First-principles data

ω-WB2 was studied in PBE, where its mean density of states in a window of roughly ±0.4 eV centred on E_F equals 0.280 states/eV per atom.

Neutral O at an interstitial site in Hf2CSn MAX phase (supercell of 32 atoms) was studied in r2SCAN, where its mean density of states in a window of roughly ±0.4 eV centred on E_F equals 0.331 states/eV per atom.

Within SCAN, C substituting for Si (next to 2 Ni, 4 Pd and 4 Si) in PdNiSi2 [Pmm2] (25% C) is found to have a mean density of states in a window of roughly ±0.4 eV centred on E_F of 0.310 states/eV per atom.

Within AM05, a neutral missing Cu atom in rhombohedral intermetallic Pt3CuAl4 [R3, #146] (supercell of 32 atoms) (remark: doubtful) is found to have a mean density of states in a window of roughly ±0.4 eV centred on E_F of 0.185 states/eV per atom.

tetragonal ZrVC2 (zirconium vanadium carbide) [P4/mmm, #123] was studied in r2SCAN, where its mean density of states in a window of roughly ±0.4 eV centred on E_F equals 0.419 states/eV per atom.

A substitutional As impurity at the Se site (site 3 of 6) in trigonal NbWSSe3 [P3m1, #156] (16.7% As doping) was studied in GFN1-xTB (tight binding), where its mean density of states in a window of roughly ±0.4 eV centred on E_F equals 0.803 states/eV per atom.

Within RPBE, tetragonal TaVSe8 (tantalum vanadium selenide) [P422, #89] is found to have a mean density of states in a window of roughly ±0.4 eV centred on E_F of 0.275 states/eV per atom, a spin polarization near E_F of 6.07 % and a largest on-site spin moment of 0.851 μB.

ZnMn2S4 [I41/amd] was studied in PBEsol, where its mean density of states in a window of roughly ±0.4 eV centred on E_F equals 0.566 states/eV per atom, its spin polarization near E_F equals -74.66 % and its largest on-site spin moment equals 1.924 μB.

Neutral antisite C on the Ge sublattice (next to 4 C) in trigonal GeSiC [P3m1, #156] (supercell of 24 atoms) was studied in r2SCAN, where its mean density of states in a window of roughly ±0.4 eV centred on E_F equals 0.199 states/eV per atom.

tetragonal BaPbNb2O6 (barium lead niobium oxide) [P4/mmm, #123] was studied in PBEsol, where its mean density of states in a window of roughly ±0.4 eV centred on E_F equals 0.302 states/eV per atom.

monoclinic WIr3O8 (tungsten iridium oxide) [P2/m, #10] was studied in PBEsol, where its mean density of states in a window of roughly ±0.4 eV centred on E_F equals 0.509 states/eV per atom.

Within PBE+D3(BJ), a substitutional Ni impurity at the Fe site in tetragonal Sr3Fe2O5Br2 [I4/mmm, #139] (substitution level 1/4) (remark: not the ground state; doubtful) is found to have a mean density of states in a window of roughly ±0.4 eV centred on E_F of 0.291 states/eV per atom, a spin polarization near E_F of -8.62 %, a total spin magnetic moment of the cell of 11.21 μB and a largest on-site spin moment of 3.254 μB.

Within PW91, trigonal Ge5Si2C [P3m1, #156] (biaxially strained by -0.5% in the ordered crystal's own (0001) plane) is found to have a mean density of states in a window of roughly ±0.4 eV centred on E_F of 0.105 states/eV per atom.

A substitutional Cl impurity at the S site (next to 3 W) in hexagonal NbWS4 (niobium tungsten sulfide) [P-6m2, #187] (biaxial ε_∥ = +3% on (0001), 25% Cl) was studied in PBE+D3(BJ), where its mean density of states in a window of roughly ±0.4 eV centred on E_F equals 0.727 states/eV per atom.

A substitutional Se impurity at the C site (next to 2 Ta and 4 W) in orthorhombic TaW3C4 (tantalum tungsten carbide) [Pmm2, #25] (substitution level 1/16) was studied in PBEsol, where its mean density of states in a window of roughly ±0.4 eV centred on E_F equals 0.253 states/eV per atom.

A substitutional Au impurity at the Ni site in cubic intermetallic RuNiAl2 [Fm-3m, #225] (substitution level 1/8) was studied in PBE, where its mean density of states in a window of roughly ±0.4 eV centred on E_F equals 0.412 states/eV per atom.